DFT results

At the DFT (PBEsol) level, Sb substituting for Ge in Sr3Ga2GeSi [C2] (1 in 5) shows a substitutional energy of -0.37 eV. According to r2SCAN meta-GGA, the Bi$_{V}$ defect in VRb$_2$As$_2$ [#72] (1 in 6) has a substitutional energy of 1.40 eV. At the DFT (PBEsol) level, the Sb$_{Ir}$ defect in A15 IrV$_3$ (1 in 8) shows a substitutional energy of 1.56 eV. At the r²SCAN+SOC level, the Hf$_{Sc}$ defect in In$_3$RhScMg [#51] (1 in 4) (remark: doubtful: it includes the strain energy of another functional's geometry) shows a substitutional energy of 1.23 eV. At the r2SCAN meta-GGA level, the Sb$_{Cd}$ defect in CdAg$_2$SiSe$_4$ [#121] (1 in 4) shows a substitutional energy of 2.30 eV. According to DFT (PBEsol), Ba substituting for La (next to 2 Ge and 1 In) in La4InGe [P21/m] (1 in 16) has a substitutional energy of 0.57 eV. According to SOGGA11, the N$_{S}$ defect in AlCuSTe [#24] (1 in 8) (remark: doubtful: it includes the strain energy of another functional's geometry) has a substitutional energy of 1.44 eV. At the DFT (PBEsol) level, the Pb$_{Ge}$ defect in Al$_4$Pt$_3$Sr$_2$Ge [#115] (1 in 4) shows a substitutional energy of 0.92 eV. According to r²SCAN+SOC, Na substituting for Zr (9-fold site) in Zr3Ga5 [Cmcm] (1 in 12) (remark: doubtful: it includes the strain energy of another functional's geometry) has a substitutional energy of 2.36 eV. According to MS-PBEl, the Sc$_{Al}$ defect in β1-AlCu$_3$ (1 in 8) (remark: doubtful: it includes the strain energy of another functional's geometry) has a substitutional energy of 0.54 eV. At the PET-OMat-S (machine-learned potential) level, the Bi$_{Se}$ defect (next to 1 Se) in AsSe$_2$ [#12] (1 in 24) (remark: doubtful: it includes the strain energy of another functional's geometry) shows a substitutional energy of 0.44 eV. According to SevenNet-l3i5 (machine-learned potential), the Sb$_{Sc}$ defect in TaScN$_2$ [#194] (1 in 8) has a substitutional energy of 7.20 eV. At the r2SCAN meta-GGA level, the Fe$_{Cu}$ defect in orthorhombic ZnCu$_2$GeS$_4$ (1 in 8) shows a substitutional energy of 0.63 eV. According to optB86b-vdW, the Na$_{Ti}$ defect in ilmenite-type TiZnO$_3$ [#148] (1 in 8) (remark: doubtful: it includes the strain energy of another functional's geometry) has a substitutional energy of 10.22 eV. According to SevenNet-0 (machine-learned potential), the Ag$_{Sr}$ defect in CuSrAs [#109] (1 in 10) has a substitutional energy of 2.89 eV. According to r²SCAN+rVV10, the Nb$_{Ta}$ defect (site 2 of 2) in MoWTa$_2$O$_{11}$ [#160] (1 in 4) has a substitutional energy of 0.79 eV. According to r2SCAN meta-GGA, the Mn$_{Mo}$ defect in beta-Mn-type Al$_2$Mo$_3$C (1 in 12) (remark: doubtful: it includes the strain energy of another functional's geometry) has a substitutional energy of -0.16 eV. According to HSE06 hybrid DFT, the Hf$_{Ti}$ defect in Nb$_5$Ti [#12] (1 in 4) has a substitutional energy of 0.18 eV. According to DFT-LDA, the Sn$_{Pt}$ defect in cooperite (PtS) (1 in 16) (remark: doubtful: it includes the strain energy of another functional's geometry) has a substitutional energy of 0.52 eV. At the SOGGA level, the La$_{Er}$ defect in elpasolite ErNaCs$_2$Cl$_6$ (1 in 4) (remark: doubtful: the cells may be in different spin or electronic states, so their differences needn't come from the stated change) shows a substitutional energy of -1.04 eV. According to r2SCAN meta-GGA, the Al$_{Si}$ defect (11-fold site) in Ni$_2$Si [#189] (1 in 9) has a substitutional energy of 0.27 eV. According to DFT (PBEsol), Lu substituting for Ba (10-fold site) in BaIrO3 [C2/c] (1 in 6) has a substitutional energy of -0.67 eV. According to r²SCAN+D3(BJ), the Sb$_{Se}$ defect (site 2 of 2) in NbSe$_2$ [#194] (1 in 32) has a substitutional energy of 2.05 eV. According to rVV10, the Ge$_{C}$ defect in CuC$_2$N$_3$ [#63] (1 in 12) has a substitutional energy of 1.88 eV. At the DFT (PBEsol) level, the In$_{Sn}$ defect in Sn$_3$Y$_2$La$_3$ [#193] (1 in 12) shows a substitutional energy of 0.94 eV. At the DFT (PBEsol) level, the Al$_{Sn}$ defect in chalcopyrite-type SnZnSb$_2$ (1 in 8) shows a substitutional energy of -0.08 eV. At the r2SCAN meta-GGA level, the Cd$_{In}$ defect in Al$_4$GaIn$_2$P$_7$ [#44] (1 in 4) shows a substitutional energy of 1.24 eV. At the r²SCAN+rVV10 level, the Pb$_{Cd}$ defect in Cd$_2$GeAs$_4$ [#62] (1 in 8) shows a substitutional energy of 0.80 eV. According to HSE06 hybrid DFT, Pt substituting for Ni (site 1 of 3) in Y4RhNi3 [Pmm2] (1 in 12) (remark: doubtful: it includes the strain energy of another functional's geometry) has a substitutional energy of -1.97 eV. At the DFT (PBEsol) level, the Si$_{Ga}$ defect in Ga$_2$Rh$_2$Ge [#164] (1 in 12) shows a substitutional energy of -0.20 eV. At the vdW-DF3-opt1 level, the Pb$_{Ti}$ defect in NbTiBa$_2$O$_6$ [#225] (1 in 4) (remark: doubtful: it includes the strain energy of another functional's geometry) shows a substitutional energy of 7.08 eV. According to AM05, the Fe$_{Ru}$ defect in Heusler GaRu$_2$V (1 in 16) (remark: doubtful: it includes the strain energy of another functional's geometry) has a substitutional energy of 0.40 eV.